First-principles data

1. tetragonal W-Pt-Rh compound WPtRh [P4/nmm]: PET-OMat-S (machine-learned potential) atomic volume 15.3 A^3/atom
2. Ba2CrNbSO5 [I4mm]: GGA-PBEsol (remark: not the ground state) incompressibility 123 GPa
3. rhombohedral Ba3As2O8 [R-3m], using the Ba3V2O8 cell parameters: DD-r²SCANH+SOC calculated smallest direct gap 8.182 eV
4. B2 CoAl [Pm-3m], +1% biaxial strain in the (111) plane: HSE06 (remark: without LO-TO splitting) top zone-centre optical mode 346 cm^-1